First-principles data

calcium carbide (CaC2) (P42/mnm, tetragonal) was studied in LDA, where its theoretical E_gap equals 1.80 eV. Ni5SiSe2 (I4/mmm, tetragonal) was studied in rVV10, where its density of states within about 0.2 eV of the Fermi energy equals 0.593 states/eV per atom, its Hill shear modulus equals 40.74 GPa, its Young's modulus E in the Hill approximation equals 100.3 GPa, its C11 equals 162.8 GPa, its C12 equals 39.57 GPa and its C13 equals 31.71 GPa. A neutral Sr-on-Ba antisite defect in ordered Ba0.5Sr0.5PdZn (P-3m1, trigonal) (24-atom cell, from the pure elements) was studied in HSE06 (remark: doubtful: it includes the strain energy of another functional's geometry), where its formation energy E_f equals -0.05 eV. Within r2SCAN, the Ni-Ag-Al compound Ni2AgAl3 (P4/mmm, tetragonal) is found to have a C33 of 153.0 GPa, a C44 of 85.23 GPa, a νH of 0.312, a longitudinal wave velocity of the polycrystalline aggregate of 5.900 km s⁻¹, a polycrystalline transverse sound velocity of 3.083 km s⁻¹ and an elastic Debye temperature θD of 434.4 K.